r²SCAN molecular dynamics gives the recoil ejection of Si from the surface of fluorine-terminated silicon (111) surface with one F on each topmost atom (kick along the outward normal to Si, 4 Si-Si bonds to the surface, 2.36 Å below the highest atom, 1.15 nm² cell at 0 K, one trajectory at 13.01 eV recoil) an outward normal displacement of Si at t = 5.8 fs of 0.54 Å, an outward normal displacement of Si at t = 12.03 fs of 1.07 Å, an outward normal displacement of Si at t = 17.71 fs of 1.52 Å, an outward normal displacement of Si at t = 25.49 fs of 2.05 Å, an outward normal displacement of Si at t = 34.48 fs of 2.59 Å and an outward normal displacement of Si at t = 42.85 fs of 3.03 Å.